DFT results

[r²SCAN+rVV10] clean Mo(110), gain peak (mostly the umbrella of CH3 bonded to Al) in the infrared difference spectrum (after less before, reacting groups only, field normal to the surface, 20 cm-1 line width) of the step AlHMe2 → AlMe2* + H*, computational cell 1.1 nm² in area (remark: such values missed their lab check in r2SCAN+rVV10; the product may have lower forms): vibrational frequency in the harmonic approximation = 1187 cm-1
[r²SCAN+rVV10] α-cristobalite SiO2(101) with a single-silanol density of 4.9 nm⁻², band of the skeletal bend at C bonded to O and Ru (mixed with the skeletal bend at Ru bonded to six C and O; bend of OH bonded to Ru and Si; the 3rd highest in wavenumber of 3 such; one mode per cell) at the reacting site after the step Ru(chd)(CO)3 → Ru(chd)(CO)2* + CO (chd = 1,3-cyclohexadiene), computational cell 1.6 nm² in area (remark: such values missed their lab check in r2SCAN+rVV10; the product may have lower forms; less sure, as it couples to atoms that were held): vibrational frequency in the harmonic approximation = 446 cm-1, harmonic frequency with H replaced by D = 435 cm-1
[rev-vdW-DF2] otherwise H-covered Si(110), band of the umbrella of CH3 bonded to Si (one mode per cell) at the reacting site after the step SiH3CH3(g) → SiH3* + CH3* (at two bonded surface atoms (bare Si and bare Si)), 1.3 nm² cell (remark: the product may have lower forms): vibrational frequency in the harmonic approximation = 1219 cm-1
[r²SCAN+rVV10] amorphous InGaZnO4 with a surface OH density of 6.9 nm⁻², band of the antisymmetric Si-O stretch of O bonded to Ga and Si (mixed with the Ga-O stretch of O bonded to Ga and Si; one mode per cell) at the reacting site after the step O-H* + O-SiH2(NHtBu)* → (O)2SiH2* + tBuNH2 (earlier: SiH2(NHtBu)2 binds at O-H and loses NHtBu as tBuNH2), computational cell 1.2 nm² in area (remark: such values missed their lab check in r2SCAN+rVV10; one small patch, and a learned potential made the glass; the product may have lower forms): vibrational frequency in the harmonic approximation = 979 cm-1, harmonic frequency with H replaced by D = 968 cm-1
[PBEsol] AlN(10-10) slab with a single H adsorbed on every top-layer N and a single NH2 on every top-layer Al, band of the rock of NH2 bonded to Al (mixed with the Al-N stretch of NH2 bonded to Al; 2 modes per cell) at the reacting site after the step N-H* + MoO2Cl2 → N-MoO2Cl* + HCl, computational cell 0.9 nm² in area (remark: the product may have lower forms): harmonic freq. (intensity-weighted avg.) = 760 cm-1
[r2SCAN] 2H-WS2 [P63/mmc], tungsten vacancy complexed with a substitutional carbon impurity at the sulfur site, 2H polytype, at the measured lattice, charge -2, C1 symmetry, local vibrational mode: the 2nd highest of 4: vibrational frequency in the harmonic approximation = 749 cm-1, harmonic frequency with ¹³C substituted for ¹²C at the defect C atom = 725 cm-1
[r²SCAN+rVV10] bare (0001) surface of α-Al2O3, gain peak (mostly the antisymmetric deformation of CH3 bonded to Si; the 2nd highest in wavenumber of 3 such) in the infrared difference spectrum (after less before, reacting groups only, field normal to the surface, 20 cm-1 line width) of the step SiMe3Cl → SiMe3* + Cl*, computational cell 1.4 nm² in area (remark: such values missed their lab check in r2SCAN+rVV10; other bonds also changed, which the equation doesn't show; the product may have lower forms): vibrational frequency in the harmonic approximation = 1452 cm-1
[r²SCAN+rVV10] β-Si3N4(0001) with NH2 and NH coverages of 6.0 and 6.0 nm⁻², band of the symmetric Si-Cl stretch of Cl bonded to Si (mixed with the skeletal bend at SiH bonded to two Cl and N; one mode per cell) at the reacting site after the step N-H* + SiHCl3 → N-SiHCl2* + HCl, computational cell 1.5 nm² in area (remark: such values missed their lab check in r2SCAN+rVV10; the product may have lower forms; less sure, as it couples to atoms that were held): vibrational frequency in the harmonic approximation = 506 cm-1, harmonic frequency with H replaced by D = 499 cm-1
[r2SCAN] hexagonal GeO2, substitutional phosphorus impurity at the germanium site complexed with a substitutional aluminum impurity at the germanium site, charge 0, C1 symmetry, local vibrational mode: the 7th highest of 12, in a phonon gap (remark: its lab check passed, but had no case like this; may lie within the host's longitudinal optical band): vibrational frequency in the harmonic approximation = 635 cm-1
[rev-vdW-DF2] clean Ru(0001), band of the C-O stretch of CO bonded to W (mixed with the C-O stretch of CO bonded to Ru; the lower in wavenumber of 2 such; one mode per cell) at the reacting site after the step W(CO)5* → W(CO)4* + CO* (earlier: W(CO)6 dissociates at its bond to CO), computational cell 1.0 nm² in area (remark: such values missed their lab check in r2SCAN+rVV10; the product may have lower forms): vibrational frequency in the harmonic approximation = 1994 cm-1
[r²SCAN+rVV10] clean Ir(111), band of the umbrella of CH3 bonded to C (2 modes per cell) at the reacting site after the step ZnEt2 → ZnEt* + Et*, computational cell 1.0 nm² in area (remark: such values missed their lab check in r2SCAN+rVV10; noisy force constants; the product may have lower forms): harmonic freq. (intensity-weighted avg.) = 1387 cm-1, harmonic frequency with H replaced by D = 1056 cm-1
[r²SCAN+rVV10] (0001)-oriented hexagonal La2O3 with a hydroxylated surface (OH coverage: 10.0 nm⁻²), band of the Hf-O stretch of O bonded to Hf and three La (mixed with the La-O stretch of O bonded to Hf and three La; one mode per cell) at the reacting site after the step O-H* + HfCl4 → O-HfCl3* + HCl, computational cell 1.2 nm² in area (remark: such values missed their lab check in r2SCAN+rVV10; one of several forms of this termination; the product may have lower forms): vibrational frequency in the harmonic approximation = 652 cm-1, harmonic frequency with H replaced by D = 667 cm-1
[r²SCAN+rVV10] hydroxylated (-111) surface of monoclinic ZrO2 with 4.5 bridging OH groups per nm², band of the antisymmetric Si-C stretch of CH3 bonded to Si (mixed with the rock of CH3 bonded to Si; 2 modes per cell) at the reacting site after the step O-H* + SiMe3(NMe2) → O-SiMe3* + HNMe2, computational cell 1.3 nm² in area (remark: such values missed their lab check in r2SCAN+rVV10; the product may have lower forms): harmonic freq. (intensity-weighted avg.) = 684 cm-1, harmonic frequency with H replaced by D = 560 cm-1
[r²SCAN+rVV10] hydroxylated (001) surface of monoclinic HfO2 with 7.6 bridging OH groups per nm², band of the antisymmetric Si-C stretch of CH3 bonded to Si (mixed with the rock of CH3 bonded to Si; 2 modes per cell) at the reacting site after the step O-H* + SiMe3(NMe2) → O-SiMe3* + HNMe2, computational cell 1.1 nm² in area (remark: such values missed their lab check in r2SCAN+rVV10; the product may have lower forms): harmonic freq. (intensity-weighted avg.) = 680 cm-1, harmonic frequency with H replaced by D = 560 cm-1
[rev-vdW-DF2] clean W(110), band of the C-C stretch of C bonded to three C and Ru (mixed with the antisymmetric deformation of CH3 bonded to C; one mode per cell) at the reacting site after the step Ru(dmbd)(CO)3 → Ru(dmbd)(CO)2* + CO* (dmbd = 2,3-dimethylbutadiene), computational cell 1.1 nm² in area (remark: such values missed their lab check in r2SCAN+rVV10; the product may have lower forms): vibrational frequency in the harmonic approximation = 1386 cm-1
[PBEsol] GaN(10-10) slab with a single H adsorbed on every top-layer N and a single NH2 on every top-layer Ga, band of the N-H stretch of weakly hydrogen-bonded NH bonded to three Ga (one mode per cell) at the reacting site after the step N-H* + SiMe3(NMe2) → N-SiMe3* + HNMe2, computational cell 1.0 nm² in area (remark: another conformer than in r2SCAN+rVV10; the product may have lower forms): vibrational frequency in the harmonic approximation = 3269 cm-1
[PBEsol] clean Rh(111), band of the symmetric N-H stretch of NH2 bonded to two Rh (2 modes per cell) at the reacting site after the step N2H4 → NH2* + NH2* (N2H4 dissociates at its N-N bond), computational cell 1.0 nm² in area (remark: such values missed their lab check in r2SCAN+rVV10; the product may have lower forms): harmonic freq. (intensity-weighted avg.) = 3311 cm-1
[r2SCAN] 4H-SiC [P63mc], interstitial oxygen complexed with a substitutional beryllium impurity at the silicon site, 4H polytype, charge 0, Cs symmetry, local vibrational mode: the 2nd highest of 2 (remark: may lie within the host's longitudinal optical band): vibrational frequency in the harmonic approximation = 989 cm-1, harmonic vibrational frequency (96-site supercell, single k-point) = 997 cm-1
[r2SCAN] InP, substitutional silicon impurity at the indium site complexed with a substitutional cadmium impurity at the indium site, charge 0, Cs symmetry, local vibrational mode: the 2nd highest of 8 found about its light atoms (remark: further local modes may be missing): vibrational frequency in the harmonic approximation = 408 cm-1, harmonic vibrational frequency (64-site supercell, single k-point) = 409 cm-1, harmonic frequency with the defect's ²⁸Si replaced by ³⁰Si = 400 cm-1